According to r2SCAN meta-GGA, tetragonal NaLi2AsO4 in #121 has a mean atomic volume of 11.1 Å³/atom.